r2SCAN predicts that a free-standing 2D crystal of AgP2BiSe6 (remark: doubtful) has an EA of 4.2 eV.